Computed values

r²SCAN+rVV10 predicts that the reaction Sb(CH3)3(g) → Sb(CH3)2* + CH3* (dissociative adsorption) at the two atoms of one dimer (bare As and bare As) on clean InAs(001)-β2(2×4) (the dimer is a top one, 2.96 nm² cell) (remark: the saddle covers only part of the step) has a R(Sb-As) in the transition-state geometry, new bond of 3.97 angstrom, a R(C-As) in the transition-state geometry, new bond of 2.43 angstrom, a R(Sb-C) in the transition-state geometry, bond broken of 2.60 angstrom and a lower bound on ν‡ (imaginary mode, absolute value) of 283 cm^-1.